Computed values

orthorhombic Hf2Ga3Al3 in Pmmm, no. 47 was studied in r2SCAN meta-GGA, where its permittivity at 633 nm (ε1) equals -4.8 and its permittivity at 633 nm (ε2) equals 14.
monoclinic KNaPu2Br8 in P2/m, no. 10 was studied in r2SCAN+U, where its field gradient Vzz (K) equals 1.25 ×10²¹ V/m², its field gradient's asymmetry (K) equals 0.36, its quadrupole coupling size (K) equals 1.82 MHz, its highest NQR line (K) equals 0.930 MHz, its field gradient Vzz (Na) equals 0.78 ×10²¹ V/m² and its field gradient's asymmetry (Na) equals 0.33.